Calculated properties

| crystal | theory | remark | work of separation [J/m²] |
|---|---|---|---|
| cubic YNi2(110)/cubic Sr3BiN(110) junction | r2SCAN+rVV10 | this method failed a lab check: work of separation | 1.94 |